Rb2PuCl6 (P-3m1, No. 164) | hybrid DFT (HSE06) (remark: doubtful) | CBM effective mass: 3.45 m_0